Computed values

formula & system & theory & remark & average first-shell distance around selenium [Å] & length of the shortest bond to selenium [Å] & max. Se NN distance [Å] & Se off-center displacement [Å] & average first-nearest-neighbor (1NN) distance at the host site prior to substitution [Å] \\
\hline
Se-substituted β-Ga$_2$O$_3$ (C2/m, Se on O sites, Se/(Se+O) = 5.56 at.%, 3.2×10²¹ cm⁻³) & periodic array of neutral dopants, site beside 3 Ga (1 of them tetrahedral), at the undoped r2SCAN lattice, site symmetry m & r²SCAN & not checked against measurements & 2.301 & 2.230 & 2.336 & 0.54 & 1.909 \\
InAlP2 (P-4m2) with Se on 6.25% of the P sites (1.4×10²¹ cm⁻³) & ordered alloy, periodic array of neutral dopants, at the undoped r2SCAN lattice, site symmetry mm2 & r²SCAN & not checked against measurements & 2.630 & 2.526 & 2.734 & 0.00 & 2.463 \\